First-principles data

Pt7AlGe2 (I4/mmm), (100) facet, 4.0 Å thick film | r2SCAN meta-GGA | density of states within about 0.2 eV of the Fermi level: 0.544 states/eV per atom
Au8InSn2 (C2/m), (100) facet, 22.1 Å thick film | HSE06 hybrid DFT | density of states within about 0.2 eV of the Fermi level: 0.286 states/eV per atom
SrPd4Bi2 (P4_2/mnm), (100) facet, 12.3 Å thick film | DFT (PBEsol) (remark: doubtful) | density of states within about 0.2 eV of the Fermi level: 0.588 states/eV per atom
FeCo6Pd (P3m1), (11-20) facet, 6.3 Å thick film | r2SCAN meta-GGA | density of states within about 0.2 eV of the Fermi level: 0.746 states/eV per atom | spin polarisation near the Fermi level: -62.95 % | largest spin moment on one atom: 3.158 μB